DFT results

compound & system & functional & remark & NQCC C_Q for ¹⁷O [MHz] & η (EFG) \\
\hline
amorphous In-Ga-Zn oxide (In:Ga:Zn = 1:3:6) & O atom (bonded to 1 Ga and 3 Zn; 3.00 Å from the defect) at interstitial H (charge -1; as H on metal; nearest metals Ga at 1.6 Å, Zn at 1.9 Å, Zn at 2.6 Å, Ga at 2.7 Å and Ga at 3.1 Å) & DFT-r2SCAN & such values missed their lab check; a learned potential made the glass; usually not the lowest form at this charge & 2.53 & 0.60 \\